Calculated properties

crystal  space group  case  theory  remark  surface energy [J/m²]
Ag3Cu  P4/nmm  (1 0 0)-oriented surface, 7.1 Å film  HSE  doubtful: it includes the strain energy of another functional's geometry  0.97
Mn2Fe2Co  Fmmm  (010) surface, 5.9 Å film  SOGGA  doubtful: it includes the strain energy of another functional's geometry  2.91
Pd8InGa2  Immm  (001) surface, 6.1 Å film  r²SCAN  -  1.52
La3Pt2CuIn3  P-62m  (10-10)-oriented surface, 13.3 Å film  HSE  doubtful: it includes the strain energy of another functional's geometry  1.17
SrCaO2  P4/mmm  (1 1 0)-oriented surface, 17.4 Å film  GGA-PBEsol  -  0.56
Co4Pt3  I4/mmm  (001) surface, 12.5 Å film  r²SCAN  -  1.79
Cd6S5Te  C2  (1 0 0)-oriented surface, 6.3 Å film  PET-MAD-S 1.6 (machine-learned potential)  -  0.48
Ti2WRu  P4/mmm  (1 1 0)-oriented surface, 10.9 Å film  MACE-MPA-0 (machine-learned potential)  -  2.44